1. Ni9Ga2Ge [No. 164]: PBEsol magnetic moment 0.15 μ_B/atom
2. Zr4NiCu [P4/mmm]: HSE06 bulk modulus K 117 GPa
3. CsK2Br3 [No. 139]: PBEsol average electron effective mass 0.38 m₀
4. La4Ti2MgZnN2 [No. 139]: r²SCAN formation energy from the elements -0.76 eV/atom